Simulation summary

With r2SCAN+D3(BJ)-ATM+SOC, we obtain for GeP2 (Pa-3, cubic) an electronic density of states near the Fermi level (within about 0.4 eV) of 0.213 states/eV per atom.

With HSE06, we obtain for intermetallic EuPdZnAl2 (Fmm2, orthorhombic) an electronic density of states near the Fermi level (within about 0.4 eV) of 0.472 states/eV per atom, a near-E_F spin polarization of 2.67 % and a largest local spin magnetic moment μ_spin of 6.966 μ_B.